We ran r²SCAN on SrRu₂P₂ (space group I4/mmm) and found that its total magnetic moment per atom is 0.00 μB per atom.
When Os₂Ge₃ (space group P4̄c2) is calculated with HSE06, the theoretical Eg is 1.37 eV.
When Th₂ZnGa₃ (space group Fmmm) is calculated with r²SCAN, the total magnetic moment per atom is 0.00 μB per atom.
We ran r²SCAN on SmLu3 (space group P63/mmc) and found that its atomic volume is 30.7 Å3/atom.
We ran r²SCAN on NdCuS₂ (space group P2₁/c) (remark: 4f levels left out) and found that its theoretical lowest direct bandgap is 1.38 eV.
When Sc2ZnN (space group P4/nmm) is calculated with r²SCAN, the density is 4.67 g cm⁻³, the energy relative to competing phases is 152 meV/atom, the E_coh is 4.72 eV atom⁻¹ and the total density of states (TDOS) at EF is 0.35 per eV per atom.
When ZnBeTe2 (space group P-4m2) is calculated with r²SCAN, the minimum anti-site pair energy is -0.07 eV.
We ran HSE06+D3 on In₃AlAs₄ (space group P4̄3m) and found that its theoretical Eg is 1.23 eV.